AuZnAl4 [I4_1/amd]
functional: SevenNet-0 (machine-learned potential)
formation energy: -0.21 eV/atom

K4SiGeP4 [I222]
functional: PET-MAD-S 1.6+D3(BJ) (machine-learned potential)
volume: 27.0 Å³/atom

ScAgCuAl [F-43m]
functional: GGA-PBEsol
lowest optical phonon at the zone centre (negative if imaginary): 105.5 cm⁻¹
electron-phonon coupling constant λ: 0.343
electrons' mean free path at 300 K: 8.205 nm

BaSrPb4As4 [P2/m]
functional: optB88-vdW
remark: without LO-TO splitting
highest zone-center phonon: 171 cm-1

Ba3CuN2O [P4/mmm]
functional: DFT-LDA
density of states within about 0.2 eV of the Fermi level: 0.436 states/eV per atom
shear modulus (Hill average): 32.82 GPa
Young's modulus (Hill average): 86.71 GPa
elastic constant C11: 124.1 GPa
elastic constant C12: 58.07 GPa
elastic constant C13: 47.76 GPa

MgCu2SiS2Se2 [Fmm2]
functional: GGA-PBEsol
remark: doubtful
static dielectric constant: 9.9

VMo2AlC2 [P6_3/mmc]
functional: r²SCAN
resistivity at 300 K: 32.4 μΩ cm

Mn3RhAs [P-4m2]
functional: DFT-LDA
remark: doubtful: it relaxed to a cell whose proportions differ from the given one's by over 8%
density of states within about 0.4 eV of the Fermi level: 1.470 states/eV per atom
largest spin moment on one atom: 0.440 μB